Computed values

* Hf4ZrSe8Te2 [P3m1], at 6 GPa: r2SCAN+rVV10 volume change -11.86 %